Calculated properties

beta-Cu2HgI4 in I-42m, -1.5% uniaxial strain along [001] by HSE → lowest optical phonon frequency at Γ (imaginary shown as negative) 38.97 cm^-1
V2Ru3In in P4/mmm by PET-MAD-S 1.6 (machine-learned potential) → elastic modulus C44 69.85 GPa, Poisson's ratio ν_H in the Hill approximation 0.322, longitudinal sound velocity v_l (polycrystalline) 5.315 km/s, transverse elastic wave velocity in the polycrystal 2.723 km/s, Debye characteristic temperature from elastic data 371.2 K
triclinic SnPbGe2Si8 in P1, +1.2% equibiaxial strain in (010) by HSE → computed VBM–CBM gap 0.62 eV
orthorhombic Zn3Al in Cmmm by vdW-DF-cx → lowest optical phonon frequency at Γ (imaginary shown as negative) 79.79 cm^-1
NiAl7 in Fm-3m by PET-OMat-S (machine-learned potential) → volume per atom 15.2 Å³/atom
RuCd2 in I4/mcm by HSE → electronic density of states near the Fermi level (within about 0.4 eV) 0.414 states/eV per atom
CuPt-ordered GaAs0.5Sb0.5 by r²SCAN → cell length a 4.177 Å, lattice parameter c 20.48 Å, crystallographic density D_x 5.410 g cm⁻³, average nearest-neighbor distance 2.508 Å
MgSn2BiAs in Cmc21 by GGA-PBEsol (remark: doubtful: the cell and its end members may not have kept one structure) → mixing energy relative to MgSn2As2 and MgSn2Bi2 in the Cmc21 structure 16.33 meV atom⁻¹
tetragonal RuAu in P4/nmm by HISS → volume per atom 15.3 Å³/atom
RbTaF6 in Fm-3m, +2% uniaxial strain along [001] by WC → volume per atom 26.1 Å³/atom
tetragonal NbRuNiAl in I-4m2 by DFT-LDA → volume per atom 13.5 Å³/atom
ZrGeS3Te in P3m1 by r2SCAN+rVV10 → lowest optical phonon frequency at Γ (imaginary shown as negative) 25.12 cm^-1
rhombohedral LiScPb2O6 in R3 by GGA-PBEsol (remark: doubtful) → static dielectric constant κ 18.7
tetragonal MgGa2SiN4 in I-42m by GGA-PBEsol → static dielectric constant κ 9.6
Y3Ru2Au in P4/mmm, +3% uniaxial strain along [100] by r²SCAN (remark: doubtful) → strain energy 6.669 meV atom⁻¹
tetragonal InGa2AlP4 in I-4 by PET-OMat-S+D3(BJ) (machine-learned potential) → lowest optical phonon frequency at Γ (imaginary shown as negative) 85.17 cm^-1
tetragonal PbCaF4 in I4_1/amd by MS0 → volume per atom 15.5 Å³/atom
orthorhombic Ca2Cu2In in Immm, at the lattice parameters of Ba2Cu2In by PET-OMat-S (machine-learned potential) (remark: doubtful: it relaxed to a cell whose proportions differ from the given one's by over 8%; without LO-TO splitting) → highest-frequency Γ mode without LO–TO splitting 123 cm^-1
monoclinic Au2Ga2SSe3 in C2 by r²SCAN → static dielectric constant κ 11.4
CuTlGeS4 in I-4 by r²SCAN → harmonic mean of the directional hole effective masses 0.396 m_0, shear modulus (VRH average) 19.49 GPa, Hill Young's modulus E_H 50.13 GPa, elastic modulus C11 55.46 GPa, elastic modulus C12 24.49 GPa
monoclinic Ba3LaO4 in C2/m, -4.5% equibiaxial strain in (001) by HISS → volume per atom 18.6 Å³/atom
orthorhombic Y2TiIn2 in Immm by HSE → electronic density of states near the Fermi level (within about 0.2 eV) 0.282 states/eV per atom, spin polarisation near the Fermi level 12.87 %, highest spin magnetic moment among all atomic sites 1.481 μB
CoGa2Al6 in P-62m by GGA-PBEsol (remark: without LO-TO splitting) → highest-frequency Γ mode without LO–TO splitting 326 cm^-1
orthorhombic Sc6LiCd2Ga3 in Immm by GGA-PBEsol → formation energy from the elements -0.45 eV atom⁻¹
tetragonal Mg2Pd in I4/mcm by GGA-PBEsol (remark: without LO-TO splitting) → highest-frequency Γ mode without LO–TO splitting 286 cm^-1
RbZn4P2Bi in R-3m by PET-MAD-S 1.6 (machine-learned potential) → volume per atom 23.4 Å³/atom
rhombohedral AcInSe2 in R-3m by r²SCAN → lowest optical phonon frequency at Γ (imaginary shown as negative) 36.08 cm^-1, ε_∞ (isotropic average) 7.161, long-wavelength index of refraction (isotropic average) 2.676
Sr2MgAg in R3m by r²SCAN → formation energy from the elements -0.11 eV atom⁻¹
MoCl6 in P-31m, at 1 GPa by HSE06+D3 → computed VBM–CBM gap 1.86 eV
monoclinic BaSr3Cd4In4 in Pm by PET-OMat-S (machine-learned potential) → volume per atom 31.1 Å³/atom
hexagonal Ca2Cu2AsSb in P-6m2 by MACE-MPA-0 (machine-learned potential) (remark: without LO-TO splitting) → highest-frequency Γ mode without LO–TO splitting 219 cm^-1
monoclinic Zr2CoSi2 in C2/m, uniaxially strained by -3% along [100], zero transverse strain by r²SCAN → lowest optical phonon frequency at Γ (imaginary shown as negative) 118.1 cm^-1